Computed values

Q: What does r2SCAN+rVV10 give for the band of the Hf-Cl stretch of Cl bonded to Hf (mixed with the torsion of OH bonded to Si; one mode per cell) at the reacting site after the step O-H* + HfCl4 → O-HfCl3* + HCl on a-SiO2 terminated by OH at an areal density of 4.1 nm⁻² (A_cell = 1.5 nm²) (remark: not checked against measurements; one small patch, and a learned potential made the glass; the product may have lower forms)?
A: The IR intensity per cell from the dynamic dipole normal to the surface is 7.5 km/mol.

Task: estimate the r2SCAN+rVV10 result for the band of the bend of NH bonded to Mo and Si (the higher in wavenumber of 2 such; one mode per cell) at the reacting site after the step N-H* + MoO2Cl2 → N-MoO2Cl* + HCl on dimerized Si(100)-(2×1) slab with one Si–NH2 and one Si–H bond per dimer (all Si–NH2 on the same side of the row) (A_cell = 1.2 nm²) (remark: not checked against measurements; this method's intensities are noisy on Si and Ge, and weak ones by twofold or more; the product may have lower forms).
Answer: IR intensity per cell from the dynamic dipole normal to the surface 23 km/mol